Calculated properties

HfZr2Pd5 [Pbam]; r2SCAN meta-GGA; colour CIELAB (L*) 74; colour CIELAB (a*) 1; colour CIELAB (b*) 4; colour CIELAB (C*) 4
Sr2PtSi3 [P6/mmm]; r2SCAN meta-GGA; colour CIELAB (L*) 67; colour CIELAB (a*) -6; colour CIELAB (b*) 0.00; colour CIELAB (C*) 6
In7Ga2Bi2 [C2/m]; r2SCAN meta-GGA; colour CIELAB (L*) 93; colour CIELAB (a*) 0.00; colour CIELAB (b*) 0.00; colour CIELAB (C*) 0.00
Co2VSi [Fm-3m]; r2SCAN meta-GGA; colour CIELAB (L*) 76; colour CIELAB (a*) -1; colour CIELAB (b*) -11; colour CIELAB (C*) 11
SrCa6Mg6 [Immm]; r2SCAN meta-GGA; colour CIELAB (L*) 88; colour CIELAB (a*) 2; colour CIELAB (b*) 7; colour CIELAB (C*) 7
La3Y2Ag3 [Immm]; r2SCAN meta-GGA; colour CIELAB (L*) 79; colour CIELAB (a*) -3; colour CIELAB (b*) 3; colour CIELAB (C*) 4
TbRuAsO [P4/nmm]; r2SCAN meta-GGA; colour CIELAB (L*) 74; colour CIELAB (a*) -5; colour CIELAB (b*) 6; colour CIELAB (C*) 8
ScNbW4 [F-43m]; r2SCAN meta-GGA; colour CIELAB (L*) 82; colour CIELAB (a*) -2; colour CIELAB (b*) 0.00; colour CIELAB (C*) 2
ZrTa2N4 [Cmcm]; r2SCAN meta-GGA; colour CIELAB (L*) 62; colour CIELAB (a*) 3; colour CIELAB (b*) 14; colour CIELAB (C*) 14
Sc3Ru2PdIn3 [P-62m]; r2SCAN meta-GGA; colour CIELAB (L*) 76; colour CIELAB (a*) 1; colour CIELAB (b*) -2; colour CIELAB (C*) 2
AgMg5Se6 [C2/m]; r2SCAN meta-GGA; colour CIELAB (L*) 43; colour CIELAB (a*) -1; colour CIELAB (b*) -9; colour CIELAB (C*) 9
Pd12CuZn3 [P4/mmm]; r2SCAN meta-GGA; colour CIELAB (L*) 83; colour CIELAB (a*) 1; colour CIELAB (b*) 1; colour CIELAB (C*) 2
LaY2Mg3Ir3 [Amm2]; r2SCAN meta-GGA; colour CIELAB (L*) 79; colour CIELAB (a*) 0.00; colour CIELAB (b*) 0.00; colour CIELAB (C*) 0.00
Ba3Ca2Bi4 [C2/m]; r²SCAN+rVV10; colour CIELAB (L*) 71; colour CIELAB (a*) -2; colour CIELAB (b*) 0.00; colour CIELAB (C*) 2
Rh2AuGe4 [R-3m]; r2SCAN meta-GGA; colour CIELAB (L*) 77; colour CIELAB (a*) 1; colour CIELAB (b*) -2; colour CIELAB (C*) 2
La2Ag2In3 [C2/m]; r2SCAN meta-GGA; colour CIELAB (L*) 80; colour CIELAB (a*) -1; colour CIELAB (b*) 6; colour CIELAB (C*) 6
ScCo6Si6 [P6/mmm]; r2SCAN meta-GGA; colour CIELAB (L*) 66; colour CIELAB (a*) 8; colour CIELAB (b*) -10; colour CIELAB (C*) 13
Sr2Au3 [Cmcm]; r2SCAN meta-GGA; colour CIELAB (L*) 73; colour CIELAB (a*) 1; colour CIELAB (b*) 6; colour CIELAB (C*) 6
CaPt2Si [P6222]; r2SCAN meta-GGA; colour CIELAB (L*) 71; colour CIELAB (a*) 1; colour CIELAB (b*) -5; colour CIELAB (C*) 5
LaNiRhGaP [P4/nmm]; r2SCAN meta-GGA; colour CIELAB (L*) 76; colour CIELAB (a*) -1; colour CIELAB (b*) 4; colour CIELAB (C*) 4
RhPd2In3 [P4/mmm]; r2SCAN meta-GGA; colour CIELAB (L*) 71; colour CIELAB (a*) 5; colour CIELAB (b*) 4; colour CIELAB (C*) 7
LaRuRhAs2 [I-4m2]; r2SCAN meta-GGA; colour CIELAB (L*) 75; colour CIELAB (a*) -1; colour CIELAB (b*) 4; colour CIELAB (C*) 4
LaMgB12 [P4/mmm]; r2SCAN meta-GGA; colour CIELAB (L*) 59; colour CIELAB (a*) -6; colour CIELAB (b*) -10; colour CIELAB (C*) 12
LaPd4Cu2Al [R-3m]; r2SCAN meta-GGA; colour CIELAB (L*) 79; colour CIELAB (a*) 2; colour CIELAB (b*) 6; colour CIELAB (C*) 6
La2MgCu4Si3 [P-4m2]; r2SCAN meta-GGA; colour CIELAB (L*) 74; colour CIELAB (a*) -1; colour CIELAB (b*) -1; colour CIELAB (C*) 2
SrCaAu2Al2 [P-3m1]; r2SCAN meta-GGA; colour CIELAB (L*) 85; colour CIELAB (a*) 1; colour CIELAB (b*) 5; colour CIELAB (C*) 5
La2In3Sn [Pmm2]; r2SCAN meta-GGA; colour CIELAB (L*) 74; colour CIELAB (a*) 3; colour CIELAB (b*) -1; colour CIELAB (C*) 3
Pd3Pt2Zn2 [C2/m]; r2SCAN meta-GGA; colour CIELAB (L*) 83; colour CIELAB (a*) 1; colour CIELAB (b*) 4; colour CIELAB (C*) 4
La6AsTe3S2 [C2/m]; r²SCAN+rVV10; colour CIELAB (L*) 47; colour CIELAB (a*) -4; colour CIELAB (b*) -12; colour CIELAB (C*) 12
Sc4TaRu5 [P4/mmm]; r2SCAN meta-GGA; colour CIELAB (L*) 74; colour CIELAB (a*) 4; colour CIELAB (b*) 0.00; colour CIELAB (C*) 4
Chevrel phase CdMo6Se8; r2SCAN meta-GGA; colour CIELAB (L*) 72; colour CIELAB (a*) -2; colour CIELAB (b*) 5; colour CIELAB (C*) 5
In5Pb3 [P4/mmm]; r2SCAN meta-GGA; colour CIELAB (L*) 93; colour CIELAB (a*) 0.00; colour CIELAB (b*) 1; colour CIELAB (C*) 1